Compound	Space group	System	Functional	Remark	Average Fermi velocity [10⁵ m/s]
W2RuNi	#25	+2% strain along [001], no Poisson relaxation	revTPSS	-	3.377
ZnSi	R-3m	on the lattice of ZnAl	DFT (LDA)	doubtful	11.05
Pd3Rh	#221	with the lattice vectors of Pd3Ag	vdW-DF2	doubtful	2.018
IrPt	Pmma	-	r2SCAN-L	doubtful	2.960
SrRhP	#187	-	DFT-PBEsol	doubtful	3.649
NbAg	#129	-	DFT (LDA)	doubtful	5.393
Cu3Au-type PtCu3	-	at 3 GPa	LDA (VWN)	doubtful	5.539
BaGeSi	#187	-	AM05	doubtful	4.982